DFT results

CdHgSSe (space group R3m), neutral Cd self-interstitial, 28-atom supercell / PBE / largest atomic shift in the host crystal 3.051 Å